r2SCAN meta-GGA run on interstitial H near the interface of amorphous SiO2 on β-Ga2O3(-201), 5.9 Å into the amorphous SiO2 from interface 2, bonded to 1 O at charge +1, bonded to 1 Si at charge -1 (remark: one site in one model; shallow levels aren't counted; includes a wider rearrangement of the stack; its depth differs with its charge) finished: stable charge with the Fermi level at the VBM of β-Ga2O3 = 1 e, lowest-formation-energy charge state, EF at CBM of β-Ga2O3 = -1 e